Cl diffusion along the symmetrical [1-10] tilt boundary (Σ = 3, (112) boundary plane) in body-centred cubic W
functional: r²SCAN
remark: this method missed its lab check; metastable, as the host can rebuild around the defect
migration activation energy Em of interstitial(cy) Cl parallel to [1-10]: 1.50 eV
migration activation energy Em of interstitial(cy) Cl parallel to [11-1]: 1.41 eV